Computed values

Within DFT-r2SCAN, the GaFeMn (113) surface in Pnma, #62 is found to have an E$_{surf}$ of 1.81 J/m².

the AlFe$_{10}$B$_{3}$ (110) surface in Fm-3m, #225 was studied in DFT-r2SCAN, where its E$_{surf}$ equals 2.39 J/m².

the MnLaSi$_{2}$ (061) surface in Cmcm, #63 was studied in DFT-r2SCAN, where its E$_{surf}$ equals 1.03 J/m².

Within DFT-r2SCAN, the (120) surface of PrFe4B4 in P42/n is found to have an E$_{surf}$ of 2.15 J/m².

the Bi$_{3}$Ga$_{4}$As (331) surface in P-43m, #215 was studied in r²SCAN+rVV10, where its E$_{surf}$ equals 0.64 J/m².

the FeNi$_{3}$S$_{4}$ (110) surface in P-43m, #215 was studied in DFT-r2SCAN, where its E$_{surf}$ equals 0.66 J/m².

The (001) surface of SrMg5Si2 in Immm was studied in DFT-r2SCAN, where its E$_{surf}$ equals 0.84 J/m².

Within DFT-r2SCAN, the AlCdNaF$_{6}$ (011) surface in Pnma, #62 is found to have an E$_{surf}$ of 0.53 J/m².

The (001) surface of δ′-Ti2N in I41/amd was studied in DFT-r2SCAN, where its E$_{surf}$ equals 2.06 J/m².

The (231) surface of LiCu4 in I4/m was studied in DFT-r2SCAN, where its E$_{surf}$ equals 1.37 J/m².

Within DFT-r2SCAN, the Ag$_{13}$Cu$_{27}$ (011) surface in P1, #1 is found to have an E$_{surf}$ of 1.29 J/m².

the cubic perovskite NbBaO$_{3}$ (210) surface was studied in DFT-r2SCAN, where its E$_{surf}$ equals 1.46 J/m².

Within DFT-r2SCAN, the (112) surface of KNbF6 in P42/mcm is found to have an E$_{surf}$ of 0.16 J/m².

The (112) surface of YCu2Ge2 in I4/mmm was studied in DFT-r2SCAN, where its E$_{surf}$ equals 1.28 J/m².

Within r²SCAN+rVV10, the ordered Ga$_{0.75}$Al$_{0.25}$N (011) surface in Pm, #6 is found to have an E$_{surf}$ of 2.23 J/m².